Hg15Cd16MnO16Se16 [P1] was studied in r²SCAN, where its bulk modulus equals 61 GPa.

Within r²SCAN, GaPt15B16 [#8] is found to have a bulk modulus of 192 GPa.

Within r²SCAN+rVV10, CaCu2O3 [Pmmn] is found to have a bulk modulus of 71 GPa.

Within r²SCAN+rVV10, Cd3TeS2 [#36] is found to have a bulk modulus of 55 GPa.

Within r²SCAN, Ga2Dy [#191] is found to have a bulk modulus of 84 GPa.

Within r²SCAN, Zr4ScN4 [#12] is found to have a bulk modulus of 207 GPa.

Within r²SCAN, TaNiO4 [#109] is found to have a bulk modulus of 203 GPa.

Ag3SbS4 [#121] was studied in r²SCAN, where its bulk modulus equals 54 GPa.

Within r²SCAN, BiPtSb [#198] is found to have a bulk modulus of 103 GPa.

NiCaGe2O6 [#15] was studied in r²SCAN+U, where its bulk modulus equals 114 GPa.

Within r²SCAN+rVV10, Ni7Fe5 [#12] is found to have a bulk modulus of 203 GPa.

orthorhombic silicon diarsenide was studied in r²SCAN+D4, where its bulk modulus equals 25 GPa.